## BaErAgSe₃ in Cmcm
r2SCAN results
volume: 27 Å3/atom

## Ca2MoN3 in C2/m
PBE results
volume: 17 Å3/atom

## N₂H₃I₃ in P2₁/m
r²SCAN+D4 results
volume: 21 Å3/atom

## K2CoH5 in Cmcm, no spin
r2SCAN results
volume: 16 Å3/atom